Calculated properties

Task: estimate the r2SCAN meta-GGA result for zeta-Ta4C3.
Answer: formation energy -0.71 eV per atom

Task: estimate the r2SCAN meta-GGA result for ErMgGa (P-62m).
Answer: density 6.65 g/cm³, energy above competing phases -46 meV/atom and states at Fermi level 0.11 per eV per atom

Q: What does r2SCAN+rVV10 give for In2TeSe (P-6m2)?
A: The density is 5.58 g/cm³, the energy above competing phases is 19 meV/atom and the cohesive energy is 3.15 eV/atom.

Q: What does r2SCAN meta-GGA give for GaSi3P (Pmn2_1, #31)?
A: The volume is 20.2 Å³ per atom.

Task: estimate the a learned potential, harmonic, on a structure that the potential relaxed and DFT didn't result for LiBH4 (Cc).
Answer: lowest optical phonon at Γ (negative if imaginary) by a learned potential 112 cm⁻¹, highest phonon at Γ without the LO shift by a learned potential 2484 cm⁻¹, lowest phonon among the waves that double the cell (negative if imaginary) by a learned potential 72 cm⁻¹, most imaginary phonon (negative, or 0 if there is none) by a learned potential 0 cm⁻¹, top of the phonon spectrum by a learned potential 2504 cm⁻¹ and mean phonon frequency by a learned potential 1023 cm⁻¹

Q: What does HSE06 hybrid DFT give for Rb2TeSe2 (Cmc21)?
A: The calculated least direct gap is 1.53 eV.

Task: estimate the r2SCAN meta-GGA result for Ba2Y5Mg6 (I4/mmm, #139).
Answer: volume 31.9 Å³ per atom

Q: What does r2SCAN meta-GGA give for TiReTc (P4/mmm, #123)?
A: The formation energy is -0.35 eV per atom.

Task: estimate the linear response in PBEsol result for SrGaSn (P3m1, #156).
Answer: electron-phonon coupling λ 0.90

Q: What does r2SCAN meta-GGA give for RhSn (P2_13, #198)?
A: The root-mean-square Fermi velocity is 3.20 10⁵ m/s.

Task: estimate the r2SCAN+rVV10 result for GaMoO4 (C2/m).
Answer: lowest optical vibration at Γ 107 cm⁻¹, highest vibration at Γ, with the longitudinal shift 854 cm⁻¹ and mean frequency of the polar vibrations 160 cm⁻¹

Q: What does r2SCAN+rVV10 give for Na4Mg4Bi3Sb (P4mm, #99)?
A: The volume is 28.1 Å³ per atom.

Task: estimate the r2SCAN meta-GGA result for Ga2Al3SiSb4 (C2).
Answer: volume 27.8 Å³ per atom

Task: estimate the HSE06 hybrid DFT result for Sr2GeTeSe3 (Ama2).
Answer: calculated band gap 2.33 eV

Task: estimate the r2SCAN meta-GGA result for Ba2PdO3 (Immm, #71).
Answer: holes' distance to the next band at their edge 0.35 eV, electrons' least distance to the next band, among the states near their edge 2.34 eV, holes' least distance to the next band, among the states near their edge 0.24 eV, distance from the electrons' edge to the other spin's 0.00 eV, distance from the holes' edge to the other spin's 0.00 eV and mean mass of the heavier carrier 2.04 mₑ

Q: What does optB86b-vdW give for (HF)4(NO2F) (P1, #1)?
A: The formation energy is -1.26 eV per atom.